Simulation summary

- LiO2Pr (space group P21/c), v_O, at (0.07, 0.63, 0.8), Wyckoff 4e, for the growth condition that minimizes the defect's E_f: r2SCAN with HSE06 band edges ΔEf(q = +2) with the Fermi energy at the VBM -5.82 eV, ΔEf(q = +1) with the Fermi energy at the VBM -2.98 eV, ΔEf(q = 0) with the Fermi energy at the VBM 0.83 eV, ΔEf(q = -1) with the Fermi energy at the VBM 5.44 eV, ΔEf(q = -2) with the Fermi energy at the VBM 10.86 eV